* trigonal NiAuBi2 (No. 164): r²SCAN+rVV10 bandwidth of hyperbolic dispersion 0.00 eV, CIELAB chroma 2, L* value 84.4, a* 0.00, color coordinate b* -2, minimum plasma frequency over polarization directions 4.59 eV
* tetragonal Fe2Ni3 (No. 139): DFT-r2SCAN bandwidth of hyperbolic dispersion 0.00 eV, CIELAB chroma 5, L* value 84, a* -4, color coordinate b* 3, minimum plasma frequency over polarization directions 6.03 eV
* cubic ScSn3 (No. 221): DFT-r2SCAN bandwidth of hyperbolic dispersion 0.00 eV, CIELAB chroma 0.0, L* value 87, a* 0.00, color coordinate b* 0.0, minimum plasma frequency over polarization directions 7.30 eV
* orthorhombic PrRu2Al10 (No. 63): DFT-r2SCAN bandwidth of hyperbolic dispersion 0.00 eV, CIELAB chroma 2, L* value 81, a* 0.00, color coordinate b* 2, minimum plasma frequency over polarization directions 2.07 eV
* PrNi2As2 (P4/nmm): DFT-r2SCAN bandwidth of hyperbolic dispersion 0.00 eV, CIELAB chroma 3, L* value 76, a* -2, color coordinate b* 2, minimum plasma frequency over polarization directions 3.17 eV
* B2 PdCu (Pm-3m): DFT-r2SCAN bandwidth of hyperbolic dispersion 0.00 eV, CIELAB chroma 3, L* value 82, a* 1, color coordinate b* 3, minimum plasma frequency over polarization directions 6.04 eV
* Y3Zr2N4 (C2/m): DFT-r2SCAN bandwidth of hyperbolic dispersion 0.00 eV, CIELAB chroma 14, L* value 70, a* -3, color coordinate b* 14, minimum plasma frequency over polarization directions 2.30 eV
* rhombohedral Fe6CoAl (No. 166): DFT-r2SCAN bandwidth of hyperbolic dispersion 0.00 eV, CIELAB chroma 2, L* value 78, a* 1, color coordinate b* 2, minimum plasma frequency over polarization directions 4.74 eV
* GaTa4Se8 (F-43m): DFT-r2SCAN bandwidth of hyperbolic dispersion 0.00 eV, CIELAB chroma 3, L* value 65, a* 3, color coordinate b* 2, minimum plasma frequency over polarization directions 1.29 eV
* hexagonal Zr5BSb3 (No. 193): DFT-r2SCAN bandwidth of hyperbolic dispersion 0.00 eV, CIELAB chroma 3, L* value 76.5, a* 0.00, color coordinate b* 3, minimum plasma frequency over polarization directions 2.24 eV
* Sr2IrGa (R3m): DFT-r2SCAN bandwidth of hyperbolic dispersion 0.00 eV, CIELAB chroma 8, L* value 73, a* -5, color coordinate b* -7, minimum plasma frequency over polarization directions 3.02 eV
* rhombohedral Ta7Fe6 (No. 166): DFT-r2SCAN bandwidth of hyperbolic dispersion 0.00 eV, CIELAB chroma 3, L* value 81, a* 0.00, color coordinate b* 3, minimum plasma frequency over polarization directions 1.48 eV
* orthorhombic Cu4Au3Al (No. 71): DFT-r2SCAN bandwidth of hyperbolic dispersion 0.00 eV, CIELAB chroma 16, L* value 84, a* 7, color coordinate b* 15, minimum plasma frequency over polarization directions 5.60 eV
* orthorhombic Pd5Al2 (No. 72): DFT-r2SCAN bandwidth of hyperbolic dispersion 0.00 eV, CIELAB chroma 2, L* value 79, a* 0.00, color coordinate b* 2, minimum plasma frequency over polarization directions 4.35 eV
* rhombohedral Pd32Ga3Te9 (No. 146): DFT-r2SCAN bandwidth of hyperbolic dispersion 0.00 eV, CIELAB chroma 6, L* value 78, a* 1, color coordinate b* 6, minimum plasma frequency over polarization directions 1.23 eV
* Mg4AuHg (Pmc21): DFT-r2SCAN bandwidth of hyperbolic dispersion 0.00 eV, CIELAB chroma 1.4, L* value 90, a* 0.00, color coordinate b* 1, minimum plasma frequency over polarization directions 5.65 eV